Simulation summary

| Compound | System | Method | Remark | Result |
|---|---|---|---|---|
| the gas-phase protolysis MoOF4 + (CH3)2NNH2 → MoO(CH3N(CH3)NH)F3 + HF | - | PW6B95-D3(BJ)//ωB97X-D3(BJ) | the same calculation in ωB97M-V missed its lab check on transition metals' reaction enthalpies | ΔH_rxn at 298 K -35.1 kJ/mol |
| aluminum nitride | Y_Al–Hᵢ pair, charge -1, Cs symmetry, local vibrational mode: the highest of 3, mainly a stretch of Y-H | PBEsol at r²SCAN's lattice | - | harmonic vibrational wavenumber 1704 cm^-1 |